compound, symmetry, case, functional, remark, result
gas-phase dissociation Ni(CO)(CNMe)⁺ → Ni(CO) + CNMe⁺, -, CNMe: methyl isocyanide, ωB97M-V//ωB97X-D3(BJ), "not checked against measurements; unsure, as CCSD(T) disagrees; the double hybrid and the other functionals disagree", reaction energy for dissociation at 0 K 7.21 eV
ZrSi2, Cmcm, "randomly placed Zr atoms on Si sites, 5.9 per 100 lattice sites, or 9% of the Si sites, atoms at rest, averaged over directions", r2SCAN + Kubo-Greenwood on PBEsol geometries, not checked against measurements; the lattice partly rebuilt itself on relaxing, residual resistivity ρ_0 189 micro-ohm cm; residual resistivity per unit defect concentration 32 μΩ cm per % of sites
gas-phase dissociation MoCpMe(CO)3 → MoCp(CO)3 + CH3, -, -, B2GP-PLYP-D3(BJ)//ωB97X-D3(BJ), not checked against measurements, dissociation energy at 0 K 1.96 eV
(111) surface of gold carrying 0.9 Br per nm² on the terrace, -, "etch step *AuBr + *Br → AuBr2(g) (the Au is an adatom, and takes Br from the terrace), surface unit cell of 1.16 nm²", r2SCAN+rVV10, not checked against measurements; a higher saddle may lie on the way; the open-shell product is less sure, "effective barrier including desorption, defined as the largest rise from any state to a later state 3.06 eV"
gas-phase dissociative ionization e⁻ + InMe(NEt2) → InMe + NEt2⁺ (rearranged) + 2 e⁻, -, -, r2SCAN-D4//ωB97X-D3(BJ), not checked against measurements, thermodynamic threshold energy at 0 K 6.31 eV
gaseous Pd(iPr-fmd)2, -, "iPr-fmd: N,N'-diisopropylformamidinato", ωB97M-V//PBE0-D3(BJ), -, ground-state spin multiplicity 1
the reaction Co(EtCp)2(g) + 2 SiH2Cl2(g) → CoSi2(s) + 2 cyclo[C(CHCH3)CHCHCHCH](g) + H2(g) + 4 HCl(g), -, -, rev-vdW-DF2, "this method missed its lab check, putting depositions too far uphill", "reaction energy (electronic) 3.41 eV; ΔG_rxn (200 °C, each gas at 1 bar) 0.50 eV; ΔG_rxn (300 °C, each gas at 1 bar) -0.03 eV; ΔG_rxn (400 °C, each gas at 1 bar) -0.57 eV"
amorphous InGaZnO4 with a low mass density of 4.75 g cm⁻³, -, "Ga atom (with a share of the trapped electrons; neighbours O at 1.85, 1.87 and 1.92 Å; nearest metal In at 2.78 Å; 1.47 Å from the defect) at an O vacancy (charge 0; the missing O was bonded to 1 In, 1 Ga and 1 Zn; nearest metals Ga at 1.5 Å, In at 1.9 Å, Zn at 2.2 Å, Ga at 3.3 Å and Ga at 3.4 Å)", HSE06 ΔSCF on r2SCAN geometries, not checked against measurements; a learned potential made the glass, gallium 2p core-level binding energy minus its mean value in the film without defects -0.90 eV
SiMeCl3 adsorbed on amorphous SiO2 with 4.1 OH per nm², -, "coverage 0.69 × 10¹⁴ cm⁻², molecular state", r2SCAN+rVV10, "one small patch, and a learned potential made the glass; the surface is metastable, as it has a lower form", "E_def(surface) 0.02 eV; adsorbate distortion energy 0.01 eV; interaction term of the adsorption energy, with adsorbate and surface in their deformed geometries -0.73 eV; nonlocal correlation contribution to the adsorption energy (dispersion) -0.40 eV"
the gas-phase dissociation BH2Et → BH2 + C2H5, -, -, PBE0-D3(BJ)//ωB97X-D3(BJ), not checked against measurements, dissociation energy at 0 K 4.23 eV
interstitial C at the asymmetric 33.6° grain boundary (-2 -13 5)/(-3 -3 2) (Σ33) in bcc Mo, -, "site ranked 64 of 76 from the most stable by a learned potential, 0.72 solute atoms per nm²", r2SCAN meta-GGA, not checked against measurements, "segregation energy, E_seg = E(segregated) − E(most stable site in bulk Mo) -0.20 eV"
free-standing (100) slab of polar orthorhombic (Pca21) ZrO2 with 6 cation layers, -, "top and bottom surfaces each with 1 adsorbed NH3 per 26 Å² cell, polar direction c", one-shot HSE06 on r2SCAN+rVV10 orbitals and geometries, this method missed its lab check; sensitive to the arrangement of H; the k-mesh can miss a band edge, mean bulk-based ionization potential (IP) of the top and bottom surfaces 7.44 eV
rubidium hexabromoantimonate(IV), Fm-3m, cell and coordinates from the r²SCAN meta-GGA, PBEsol + Boltzmann transport with a constant relaxation time, "the same calculation in r2SCAN missed its lab check on Hall coefficients for a constant mean free path; without dispersion, so weakly bound layers or chains may lie too far apart", weak-field ordinary Hall coefficient at 295 K -9.68 ×10⁻¹⁰ m³/C
gas-phase dissociation Sn(CH2tBu)Cl3⁻ → Sn(CH2tBu)Cl2 + Cl⁻, -, -, ωB97M-V//ωB97X-D3(BJ), not checked against measurements, reaction energy for dissociation at 0 K 1.90 eV
aluminum nitride, -, "Ta at an interstitial site, +5 charge state, 1 × 10²⁰ defects per cm³, excluding scattering by free carriers, isotropic average", HSE06 (partly with r2SCAN force constants) + T-matrix and Boltzmann transport, the same calculation in r2SCAN missed its lab check on dopants that give free carriers; the defect's scattering is probably a little low, "κ_L (300 K, massless defect, IFC perturbation only) 128 W m⁻¹ K⁻¹"
NP-LaPdSn, -, "geometry optimized at the r²SCAN level, axis convention b < a < c", LAK + Boltzmann transport with a constant mean free path, not checked against measurements, "Δρ_⊥/ρ_0 (orbital, averaged over three axes, Bλ = 100 T·nm) 3.0 %; Δρ_⊥/ρ_0 (orbital, averaged over three axes, Bλ = 1000 T·nm) 60 %; longitudinal orbital MR (three-axis average, field × mean free path = 100 T nm) 1.4 %; longitudinal orbital MR (three-axis average, field × mean free path = 1000 T nm) 24 %"
"GaN(0001), with three Cl for every four top Ga atoms", -, "etch step *GaCl + HCl(g) → *GaCl-Cl + H (on 1 N) (HCl splitting its H-Cl bond), at a site where one N atom starts bonded to Ga at 1.93, Ga at 1.94, Ga at 1.95, Ga at 1.98 Å, 1.05 nm² cell", r2SCAN+rVV10, the polar slab has an unscreened field, bond length of the newly formed Ga–Cl bond in the product state 2.76 Å
reaction [Ti(OH)4(H2O)2] + Cl⁻ + H⁺ ⇌ [TiCl(OH)3(H2O)2] + H2O in aqueous solution, -, -, DLPNO-CCSD(T)/CBS//B3LYP-D4 plus ωB97M-V/SMD solvation with no outer waters and a literature proton hydration energy, "not checked against measurements, and ωB97M-V/SMD's mean absolute error on binding constants is 8.1 log units", decadic logarithm of K_eq at 25 °C 12.2
bare monoclinic WO3(001), -, "ordered monolayer of the alcohol C4H10O (R-OH → RO* + H*, R = butyl, H* on a surface anion)", BEEF-vdW on rev-vdW-DF2 geometries, "not checked against measurements; a small difference, which magnifies errors; at one density or more, protons moved, so the layer isn't quite the equation's product", "reaction energy ΔE_r per molecule inserted into the monolayer (from 1.84 to 3.69 molecules/nm², negative if downhill) -1.1 eV"
heavily Hf-doped In2O3 (Ia-3) with 3.12% substitution on the In sublattice (9.5×10²⁰ cm⁻³), -, "periodic neutral impurity centers of point group 2, first coordination shell of 6 O, pristine r2SCAN lattice vectors, non-SOC calculation", r2SCAN meta-GGA, "the same calculation in HSE06 missed its lab check; another form is close in energy, and other methods may prefer it", calculated doping-induced change in the separation of the host-like conduction and valence band edges 0.074 eV
clean W(110) surface, -, "Mo(CO)6 adsorbed on a full inhibitor layer of butyl(dimethylamino)dimethylsilane (bound by SiMe2(nBu)(NMe2) → SiC8H20N* + ½ H2; 2.0 per nm²), less one molecule per cell,, 1.48 nm² surface unit cell", rev-vdW-DF2//r2SCAN+rVV10, not checked against measurements; its electronic state is in doubt, non-dissociative adsorption energy (negative if bound) -0.49 eV
"orthorhombic antipolar Hf0.5Zr0.5O2 (space group No. 61, Pbca) containing calcium on 3.12% of its cation sites and charge-balancing oxygen vacancies on 1.56% of its O sites", -, "0 GPa, Zr16Hf15CaO63 quasirandom supercell, single configuration", r2SCAN+rVV10, -, effective coordination number around O 3.4; mean bond length of oxygen atoms 2.138 Å
"Ce-substituted Pca2₁ HfO2, 6.25% of cation sites", -, "+3% biaxially strained (111) film, disorder represented by a single Hf30Ce2O64 SQS, concerted polarization flip, polar and spacer layers exchanging roles", r2SCAN+rVV10, not checked against measurements, "transition-state energy for polarization switching, relative to the initial polar state 40.5 meV per formula unit; energy difference between the reversed and initial states at fixed dopant positions 0.0 meV per formula unit; c-axis spontaneous polarization, half the polarization change on switching 42.6 μC/cm²; spontaneous polarization along the film normal 24.0 μC/cm²"
the reaction cyclo[CH(SiH2)CHCHCHCH]* → cyclo[CH(SiH)CHCHCHCH]* + H* on Si-terminated C54-TiSi2(111), -, -, rev-vdW-DF2, this method missed its lab check, barrier height from the adsorbed reactant to the transition state 0.27 eV
RP-phase Sr2TiO4, -, "stress-free, space group I4/mmm, the ideal Ruddlesden-Popper cell's axes a ≤ b, single domain at 0 K and fixed strain", DFT-LDA, the same calculation in r2SCAN+rVV10 missed its lab check, static k-value in the a direction 67.7; static dielectric constant along b 67.7; static relative permittivity along the c axis 18.5
third transition state in the aqueous oxidation of the Si-As bond of Si(OH)3-AsH2 (a cluster model of arsenic-doped silicon) by H2O2, -, "3 further explicit waters, etchant at 1 mol/L, multistep oxidation; at this point: As-O forms, Si-As breaks, O-O breaks and H transfer", ωB97M-V/SMD//B3LYP-D4, -, WBI of the Si–As bond to the leaving group 0.66; IAO atomic charge at the Si centre 1.67 e; IAO-derived partial atomic charge on the As being displaced -0.21 e
decomposition of adsorbed Al(CH2CHCH2)I2 to adsorbed AlI2 and adsorbed CH2CHCH2 on Al/Co-terminated CoAl(110), -, -, harmonic transition-state theory on rev-vdW-DF2, "this method missed its lab check on barriers; only an estimate, as no saddle converged", reactive sticking coefficient at 300 °C (log10) 0.0
gas-phase abstraction Ru(CH2CHCHCH2)(PhEt) + Cl → Ru(cyclo[C(CH2CH2)CHCHCHCHCH])(CH2CHCHCH2) + HCl, -, PhEt: ethylbenzene, transition-state theory with Eckart tunneling on ωB97M-V//ωB97X-D3(BJ), not checked against measurements; the pair may be trapped as a complex, log₁₀[k_∞(100 °C)/(cm³ molec⁻¹ s⁻¹)] -11.1; log₁₀[k_∞(200 °C)/(cm³ molec⁻¹ s⁻¹)] -11.4; log₁₀[k_∞(300 °C)/(cm³ molec⁻¹ s⁻¹)] -11.5; log₁₀[k_∞(400 °C)/(cm³ molec⁻¹ s⁻¹)] -11.6
reaction Ir(EtCp)(chd)* + O* → Ir(cyclo[C(CHCH3)CHCHCHCH])(chd)* + OH* on Ir(111), -, "chd: 1,3-cyclohexadiene", r2SCAN+rVV10//rev-vdW-DF2, the same calculation in rev-vdW-DF2 missed its lab check, transition-state energy relative to the separately adsorbed reactants 1.56 eV
am-In2O3, -, "O atom (bonded to 4 In; to 3 In without the defect; 3.38 Å from the defect) at an O vacancy holding one H (charge -1; as H on metal; the missing O was bonded to 3 In; nearest metals In at 1.8 Å, In at 1.9 Å, In at 2.2 Å, In at 3.5 Å and In at 3.5 Å)", r2SCAN meta-GGA, "such values missed their lab check; a learned potential made the glass; it may ionize in a larger cell; metals trap two of the electrons, and in HSE06 such forms are almost never as stable as charge +1; the sign means little, as η is near 1", ¹⁷O quadrupole coupling constant (C_Q) -2.34 MHz; electric-field-gradient (EFG) asymmetry η 0.90
oxygen vacancy (V_O) close to the interface between amorphous HfO2 and amorphous In3GaZn2O8, -, "z = 0.5 Å into amorphous In3GaZn2O8, with z = 0 at interface 1", r2SCAN meta-GGA, one site in one model; a metastable level in HSE06; the glass itself may hold the carrier; the same calculation in HSE06 missed its lab check, thermodynamic charge-state transition energy (+1/0) measured from the valence band top of amorphous In3GaZn2O8 0.31 eV
gas-phase dissociation Ir(allyl)2 → Ir(allyl) + allyl, -, -, PBE0-D3(BJ)//ωB97X-D3(BJ), not checked against measurements, dissociation energy at 0 K 3.64 eV